Calculated properties

clean rutile SnO2(110), ordered monolayer of the sulfonic acid C18H38O3S (R-SO3H → RSO3* + H*, R = octadecyl, H* on a surface anion); optB88-vdW on rev-vdW-DF2 geometries (remark: not checked against measurements; sensitive to the slab's thickness; a small difference, which magnifies errors); differential reaction energy per molecule from 2.33 to 3.11 molecules/nm² (negative = favorable): -4.1 eV
β-gallium oxide, (Mg_Ga–Hf_Ga) defect complex, charge +1, spin 1/2, on the Ga site with 6 O at a mean 2.00 Å and the Ga site with 6 O at a mean 2.00 Å, about C1 symmetry, nucleus: Hf with 6 O at 1.97 to 2.18 Å, part of the defect, 4.8 Å from the atom with the most spin; HSE (remark: the isotropic part lacks core polarization); smallest-magnitude principal value of the ¹⁷⁷Hf hyperfine tensor: -0.03 MHz; ¹⁷⁷Hf A-tensor eigenvalue of intermediate magnitude: -0.10 MHz; largest-magnitude principal value of the ¹⁷⁷Hf hyperfine tensor: -0.11 MHz
purple plague (Fm-3m), La_Al defect, chemical-potential range limited by precipitation of the pure elements or by vacancies forming spontaneously, without other compounds as competing phases; PBEsol on r2SCAN geometries (remark: not checked against measurements); La impurity formation energy in the Au-rich limit, referenced to bulk La: 1.10 eV; La impurity formation energy in the Al-rich limit, referenced to bulk La: 1.78 eV
hydrogen interstitial defect in a-Ga-Sn-O, Ga/Sn = 1/1, hydroxyl form, q = +1, O bound to Ga/Sn at 1.98/2.12 Å, next-closest O to H 1.79 Å away; r²SCAN (remark: a learned potential made the glass; this method's wavenumbers just missed their lab check); harmonic O-H stretching frequency: 3290 cm⁻¹; r(O–H): 0.986 Å; Bader charge of H: 0.61 e
α-cristobalite SiO2(101) with 4.9 × 10¹⁴ F atoms per cm², etch step (*O)SiF3 + Cl(g) → *O• + SiClF3(g) (Cl• breaking the last Si-O back bond, from the Si side; once the site has reacted with 2 HF), 1.63 nm² surface cell; transition-state theory on r2SCAN+rVV10 (remark: this method missed its lab check on barriers; semilocal DFT tends to lower or remove radicals' barriers; the products lie above the transition state); log10 of the surface reaction rate constant in s⁻¹ at 25 °C, from the adsorbed state: -11.5; log10 of the surface reaction rate constant in s⁻¹ at 250 °C, from the adsorbed state: -1.0; log10 of the surface reaction rate constant in s⁻¹ at 600 °C, from the adsorbed state: 4.5
α-Al2O3 (R-3c), Ge on Al's site next to Si on Al's site, charge +1, spin 1/2, about C1 symmetry, nucleus: Ge with 5 O at 1.87 to 2.14 Å, part of the defect and with the most spin; r2SCAN on HSE06 geometries (remark: this charge is never the stable one; the isotropic part lacks core polarization); ⁷³Ge Fermi contact hyperfine interaction: -1535 MHz; b(⁷³Ge) (hyperfine tensor with A∥ = a + 2b): -3.10 MHz
4H-silicon carbide, Ir_Si defect, 4H, q = -1, S = 1, Si(h) site, approx. Cs symmetry; HSE (remark: the ground state is unsure); net unpaired spin on all carbon atoms combined: 0.75 electrons; net unpaired spin on all iridium atoms combined: 0.84 electrons; net unpaired spin on all silicon atoms combined: 0.41 electrons
zinc telluride (F-43m), Er_Zn defect; DD-RSH-CAM (remark: the carriers may be the host's own; this method missed its lab check); most positive stable charge: 1 e
a-InGaO (In:Ga = 1:5), O atom (bonded to 2 In and 2 Ga; 2.70 Å from the defect) at an O vacancy (charge 0; the missing O was bonded to 3 Ga; nearest metals Ga at 1.5 Å, Ga at 2.0 Å, Ga at 2.1 Å, In at 3.5 Å and Ga at 3.7 Å); HSE06 on r2SCAN geometries (remark: such values missed their lab check; a learned potential made the glass); ¹⁷O NMR quadrupolar coupling parameter C_Q: -4.39 MHz
hexagonal lanthanum oxide (P-3m1), (v_O–Zr_La) defect complex, charge +2, spin 1/2, on the O site with 4 La at a mean 2.39 Å, about C3v symmetry, nucleus: La with 7 O at 2.37 to 2.72 Å, 3.92 Å from the atom with the most spin, mean of 3 alike; PBEsol on HSE06 geometries (remark: hardly checked against measurements for such a metal; the orbital term is left out, and may be large; the isotropic part lacks core polarization); isotropic HFCC for lanthanum-139: 27.4 MHz; b(¹³⁹La) (A∥ = a_iso + 2b): 0.29 MHz
titanium carbide (Fm-3m), palladium diffusion by exchange with a vacancy, C-site substitutional–vacancy pair, vacancy also on the C site; r²SCAN; Q_Bader(Pd), lowest-energy state: -1.01 e; magnetic moment of Pd in the lowest-energy state: 0 μB; ground-state relaxation volume: 15.3 Å³; closest Pd-Ti contact in the lowest-energy structure: 2.30 Å; closest Pd-C contact in the lowest-energy structure: 2.90 Å
intermediate that forms as the HF2⁻ ion splits the Si–O bond of an aqueous SiH(GeH3)2-OH cluster used to model SiGe, 3 further explicit waters, etchant at 1 mol/L, associative path; at this point: adduct; ωB97M-V/SMD//B3LYP-D4; Wiberg bond index (WBI) for the Si-O bond to the departing group: 0.44; IAO charge on the central Si atom: 0.85 e; IAO partial charge of the leaving oxygen atom: -0.81 e; new-bond Si–F Wiberg index: 0.41